Calculated properties

MgYPdCu in F-43m was studied in DFT-r2SCAN, where its volume equals 18.6 Å³ per atom.